Computed values

orthorhombic Pca2₁ ZrO<sub>2</sub> (fully relaxed cell) was studied in HSE06 on r²SCAN+rVV10 geometries, where its calculated band gap equals 5.52 eV.

Within DD-PBE0 on r²SCAN+rVV10 geometries, BaSnO<sub>3</sub> (perovskite) ((110) film at +2% biaxial strain, space group Cmmm) (remark: not checked against measurements) is found to have a calculated band gap of 2.40 eV.

Within HSE06 on r²SCAN+rVV10 geometries, In-doped wurtzite AlN with In on 33.3% of cation sites ((0001) layer under equibiaxial strain of -1%, one Al<sub>32</sub>In<sub>16</sub>N<sub>48</sub> special quasi-random cell, domain-wall-free polarity inversion through the h-BN-like layered structure) is found to have a calculated band gap (at the transition state) of 3.11 eV.

Within HSE, tetragonal P42/nmc HfO<sub>2</sub> with Sn substituting 37.5% of the cations (zero external stress, random alloy modelled by one Hf<sub>20</sub>Sn<sub>12</sub>O<sub>64</sub> SQS) (remark: not checked against measurements; the tetragonal cell is distorted, and is tetragonal only on average) is found to have a calculated band gap (counting any defect levels) of 4.69 eV.

polar o-HfO<sub>2</sub> (Pca21) with 12.5% La on the cation sublattice in adjacent-site clusters and 3.12% compensating vacancies on the O sublattice (Hf<sub>28</sub>La<sub>4</sub>O<sub>62</sub> supercell, zero stress) was studied in GGA-PBEsol (remark: not checked against measurements; the polar phase is strongly distorted), where its calculated band gap (counting any defect levels) equals 4.06 eV.

Within GGA-PBEsol, wurtzite GaN with Mg on 8.33% of the cation sites and Si on 8.33% of the cation sites ((0001) film at -2% biaxial strain, one quasi-random Ga40Mg4Si4N48 cell) (remark: the same calculation in HSE06 missed its lab check) is found to have a calculated band gap (counting any defect levels) of 1.81 eV.

Within LDA, Ce:ZrO<sub>2</sub> in the antipolar Pbca phase, 9.38 cation% Ce (zero external stress, random alloy modelled by one Zr<sub>29</sub>Ce<sub>3</sub>O<sub>64</sub> SQS) (remark: not checked against measurements) is found to have a calculated band gap (counting any defect levels) of 2.25 eV.

Within GGA-PBEsol, tetragonal ZrO<sub>2</sub> (P42/nmc) whose cation sites are 12.5% La and 6.25% Ce and whose O sites are 3.12% vacant for charge compensation (zero external stress, random alloy modelled by one Zr<sub>26</sub>La<sub>4</sub>Ce<sub>2</sub>O<sub>62</sub> SQS) (remark: not checked against measurements; the tetragonal cell is distorted, and is tetragonal only on average) is found to have a calculated band gap (counting any defect levels) of 1.97 eV.

Within HSE06 on r²SCAN+rVV10 geometries, cubic rocksalt (B1) GaN with zinc and niobium substituting 4.17% and 2.08% of the cations, respectively (zero external stress, random alloy modelled by one Ga<sub>45</sub>Zn<sub>2</sub>NbN<sub>48</sub> SQS) (remark: this method missed its lab check) is found to have a calculated band gap (counting any defect levels) of 1.75 eV.

wurtzite AlN with Y on 8.33% of the cation sites, with the dopants confined to every second basal plane (stress-free, Al44Y4N48 cell, lowest unconstrained path found for polarization reversal in 48 formula units) was studied in HSE06 on r²SCAN+rVV10 geometries, where its calculated band gap (at the transition state) equals 4.49 eV.

Within HSE06 on r²SCAN+rVV10 geometries, AbC AcB-stacked antiparallel bilayer SnS<sub>2</sub> (under a normal load of 4 GPa, stacking sequence read from the bottom, uppercase = anion) (remark: not checked against measurements) is found to have a calculated band gap of 2.24 eV.

B-doped wurtzite AlN with B on 16.7% of cation sites ((0001) film, -2% biaxial strain, one Al<sub>40</sub>B<sub>8</sub>N<sub>48</sub> SQS) was studied in HSE06 on r²SCAN+rVV10 geometries (remark: this method missed its lab check), where its calculated band gap (counting any defect levels) equals 5.98 eV.